Calculated properties

Calculations on MoF5 on O/Mo(110) at an O precoverage of 10.7 atoms/nm² (1.12 nm² cell) with rev-vdW-DF2 (remark: the layer rearranges into a higher form than its reference, and a lower one may exist; an adsorbed state may be short-lived; it may split as it lands; the layer has a lower arrangement that the search missed) yield a shortest adsorbate-surface Mo-Mo bond length of 2.79 Å, a minimum adsorbate–surface F–Mo distance of 2.15 Å and a longest intra-adsorbate Mo-F bond length of 2.27 Å.

With rev-vdW-DF2, we obtain for a MoF5 adsorbate on Si-terminated Mo3Si(110) bearing 17.7 Mo atoms nm⁻² (1.35 nm² cell) (remark: an adsorbed state may be short-lived; it may split as it lands) a shortest adsorbate-surface Mo-Mo bond length of 2.83 Å, a minimum adsorbate–surface F–Mo distance of 1.97 Å and a longest intra-adsorbate Mo-F bond length of 2.32 Å.